Within CCSD(T)//ωB97X-D3(BJ), the gas-phase dissociation Ga(O)Me → GaO + CH3 (remark: not checked against measurements) is found to have a bond dissociation energy at 0 K of 2.97 eV. The reaction [C2H3O2]* + RuCpEt(CO)2 → [C2H3O2]Ru(C5H5)Et(CO)* + CO (RuCpEt(CO)2 = dicarbonyl(cyclopentadienyl)(ethyl)ruthenium) at a full inhibitor layer of acetic acid (bound by AcOH + NH2* → C2H3O2* + NH3; 4.3 per nm²), less one molecule per cell, on amorphous Si<sub>3</sub>N<sub>4</sub> with surface densities of 4.3 NH<sub>2</sub> and 4.3 NH per nm² (1.16 nm² cell, gas at 10 Pa) was studied in transition-state theory on optB88-vdW//r2SCAN+rVV10 (remark: not checked against measurements; an unconfirmed saddle; its edge-sharing tetrahedra may be unusually reactive; one patch of a glass that a learned potential made; the slab has a lower form; with estimated vibrations), where its log10 of the rate constant of the reaction from the adsorbed state in s⁻¹ (250 °C) equals -12.9. An interstitial oxygen atom in platinum monosilicide [Pnma, no. 62] was studied in DFT-PBEsol (remark: the crystal distorts easily, so it may depend on the cell; may depend on the cell's size), where its relaxation volume (192-site supercell) equals 10.8 Å³, its distance from the defect atom to the nearest Si atom equals 1.66 Å and its Bader charge of the O defect atom equals -1.61 e. Within DFT-r2SCAN, the carbon self-interstitial paired with the carbon self-interstitial in 4H-carborundum [P6<sub>3</sub>mc, no. 186] (4H polytype, charge +2, on the C site with 4 Si at 1.88 to 1.90 Å and the C site with 4 Si at 1.89 Å) (remark: such values missed their lab check; the frozen core may make Si's shifts 10 to 20% too large) is found to have an initial-state Si 2p binding-energy shift from the perfect crystal (one atom 1.8 Å from the defect's centre) of 1.43 eV, an initial-state Si 2p binding-energy shift from the perfect crystal (one atom 2.2 Å from the defect's centre) of 1.27 eV, an initial-state Si 2p binding-energy shift from the perfect crystal (mean over 2 atoms 2.6 Å from the defect's centre) of 0.93 eV, an initial-state Si 2p binding-energy shift from the perfect crystal (mean over 2 atoms 3.2 Å from the defect's centre) of 0.64 eV and an initial-state Si 2p binding-energy shift from the perfect crystal (one atom 3.5 Å from the defect's centre) of 0.85 eV. Within r2SCAN+rVV10//rev-vdW-DF2, decomposition of adsorbed COH to adsorbed OH and adsorbed atomic carbon on the Ru(10-15) surface (remark: the same calculation in rev-vdW-DF2 missed its lab check) is found to have an activation barrier from the adsorbed reactant of 0.36 eV. Within RPBE + a wind-force scattering model, the migration of a lattice Al atom into a neighboring V_Al site in intermetallic Al<sub>3</sub>Li [Pm-3m, no. 221] (2.83 Å jump with fractional vector 0, 0.5, 0.5) (remark: the same calculation in r2SCAN missed its lab check) is found to have an electron-wind coefficient K, the wind's effective charge times the resistivity (negative if pushed along the electron flow) (current along the jump) of -134 μΩ cm. Within DFT-HSE06, H at an interstitial site in amorphous In-Ga-Zn oxide (In:Ga:Zn = 4:1:1 at. ratio) (remark: a learned potential made the glass; not checked against measurements; the RPA puts such levels lower in energy) is found to have a standard deviation over samples of the transition level (+1/-1, between each charge's most stable site, counting only the hydride at -1) of 0.19 eV. A Si atom (in ClH2Si; bonded to 2 H and Cl, and to O of the surface) of the adsorbed product of the step O-H* + SiH2Cl2 → O-SiH2Cl* + HCl on hydroxylated wurtzite ZnO(0001), with 5.6 bridging OH per nm² (coverage 0.92 per nm²) was studied in r2SCAN ΔSCF on r2SCAN+rVV10 geometries (remark: not checked against measurements; the slab has an unscreened polarization field; the product may have lower forms), where its core-level Si 2p3/2 binding-energy shift (relative to Si bonded to 2 H and 2 Cl in gaseous SiH2Cl2) equals -3.42 eV, its initial-state part of the Si 2p3/2 shift (relative to Si bonded to 2 H and 2 Cl in gaseous SiH2Cl2) equals -2.16 eV and its final-state (screening) part of the Si 2p3/2 shift (relative to Si bonded to 2 H and 2 Cl in gaseous SiH2Cl2) equals -1.26 eV. an interstitial O<sub>2</sub> in amorphous InGaZnO_x (In:Ga:Zn = 1:1:2) (at a site beside a void where it rests at charge 0 as a triplet O2 molecule, with O bonded to no metal, and O bonded to no metal) was studied in DD-PBE0 (remark: a learned potential made the glass; not checked against measurements, and a related check on crystals missed; one site in one model), where its effective correlation energy U equals 0.52 eV. Substitutional Ir solute on the Cu site at a coherent (111) twin boundary in copper [Fm-3m, no. 225] was studied in DFT-r2SCAN (remark: this method missed its lab check), where its change in the fault energy per 1% of sites (estimated for a dilute random solution) equals 0.4 mJ/m². Within DFT-HSE06, GaN (wurtzite), Zn content 16.7% and Zr content 16.7% of cation sites (stress-free, one quasi-random Ga32Zn8Zr8N48 cell) (remark: not checked against measurements) is found to have an electromechanical coupling kt² of 7.7 %. Within scalar-relativistic CCSD(T), a single gas-phase pair of neutral Cr and Mo atoms (lowest electronic state found, head-on collision, by centre-of-mass energy) (remark: not checked against measurements; less sure, as one determinant describes the pair poorly) is found to have a distance of closest approach (at 1 eV) of 1.529 Å, a distance of closest approach (at 3 eV) of 1.461 Å, a distance of closest approach (at 10 eV) of 1.348 Å, a distance of closest approach (at 30 eV) of 1.195 Å and a distance of closest approach (at 1000 eV) of 0.589 Å. gaseous GeEt2⁺ (doublet, cation of: diethylgermanium) was studied in ωB97X-D3(BJ), where its zero-point energy equals 3.530 eV. Within PBEsol + Boltzmann transport with a constant mean free path, CaIn [I4/mmm] (r2SCAN structure) (remark: not checked against measurements) is found to have a transverse orbital magnetoresistance Δρ/ρ (averaged over three axes, with field times mean free path at 100 T nm) of 2.0 %, a transverse orbital magnetoresistance Δρ/ρ (averaged over three axes, with field times mean free path at 1000 T nm) of 38 %, a longitudinal orbital magnetoresistance Δρ/ρ (averaged over three axes, with field times mean free path at 100 T nm) of 0.89 % and a longitudinal orbital magnetoresistance Δρ/ρ (averaged over three axes, with field times mean free path at 1000 T nm) of 14 %. Within PBEsol on r2SCAN+rVV10 geometries, a free-standing (110) film of 8 cation layers cut from cubic (fluorite, Fm-3m) CeO2 (in-plane lattice relaxed, with areas as cut, bare) (remark: not checked against measurements) is found to have a surface energy (mean of both faces) of 1.10 J/m², an energy relative to the bulk cubic (fluorite, Fm-3m) phase of 357.7 meV per cation and a magnitude of the difference between its faces' vacuum levels of 0.00 eV. Within DFT-HSE06, Au substitutional at the S site of freestanding single-layer 2H-MoS<sub>2</sub> (remark: a lower bound, as the guest's own compounds aren't counted; not checked against measurements) is found to have a formation energy when neutral (Mo-rich, with Au from fcc Au) of 1.90 eV and a formation energy when neutral (S-rich, with Au from fcc Au) of 3.36 eV. Within harmonic transition-state theory on rev-vdW-DF2, the reaction Mo((CH3)3CN)* → Mo(CH3C(CH2)(CH3)N)* + H* on Mo(321) (remark: this method missed its lab check on barriers) is found to have a log10 of the forward rate constant in s⁻¹ (200 °C) of 6.2, a log10 of the forward rate constant in s⁻¹ (300 °C) of 7.3, a log10 of the forward rate constant in s⁻¹ (400 °C) of 8.1 and a log10 of the backward rate constant in s⁻¹ (300 °C, per site at unit coverages) of 2.6. AlMe2Cl adsorbed on bare bixbyite Y2O3(111) (coverage 0.52 per nm², intact) was studied in RPBE-D3//r2SCAN+rVV10 (remark: not checked against measurements; partly dissociated, with a bond stretched by over 18%), where its adsorption energy (against half a free [AlMe2Cl]2 molecule) equals -2.52 eV. Within r2SCAN+rVV10, monoclinic Hf<sub>0.5</sub>Zr<sub>0.5</sub>O<sub>2</sub> (P21/c) containing W substituents at 6.25% of cation sites, with charge neutrality kept by cation vacancies at 3.12% of cation sites (stress-free, one quasi-random Zr15Hf14W2O64 cell) is found to have an effective coordination number of W of 6.1, a mean bond length of W of 1.960 Å, an effective coordination number of Hf of 6.7, a mean bond length of Hf of 2.123 Å, an effective coordination number of Zr of 6.6 and a mean bond length of Zr of 2.135 Å. Within rev-vdW-DF2, Ga occupying a single Ru vacancy in CsCl-type RuSi, 4.2 Å below the mixed Ru–Si termination of the (110) surface (remark: this method missed its lab check on pure metals) is found to have a substitution energy (Ga taken from gaseous GaH3 minus 3/2 H2, Ru returned to solid Ru) of 1.68 eV. Within RPBE, substitutional As on the Si sublattice at the Σ5 (210)/[001] STGB in fluorite NiSi<sub>2</sub> (one solute atom per 1.30 nm²) (remark: not checked against measurements; the cut leaves faces that lie above the crystal's plain ones) is found to have a Rice-Wang change in the work of separation per solute atom (negative if embrittling) (solute left where the cleavage finds it) of -0.43 eV. Within rev-vdW-DF2, the TiSi(210) surface reaction SiCl<sub>3</sub>* → SiCl<sub>2</sub>* + Cl* (Si-terminated slab, cell edges b < c < a) (remark: not checked against measurements) is found to have a reaction energy (each species adsorbed separately) of -0.13 eV. gaseous Co(iPr-amd) (name: (N,N'-diisopropylacetamidinato)cobalt) was studied in ωB97M-V//ωB97X-D3(BJ) (remark: not checked against measurements), where its vertical ionization energy equals 6.09 eV, its adiabatic ionization energy equals 5.85 eV and its vertical electron affinity equals 0.25 eV. Within B2GP-PLYP-D3(BJ)//ωB97X-D3(BJ), the gas-phase dissociative electron attachment e⁻ + RuOBr → RuO⁻ + Br (remark: not checked against measurements; a ground state's spin is unsure; spin-contaminated) is found to have a thermochemical threshold energy at 0 K of 1.93 eV.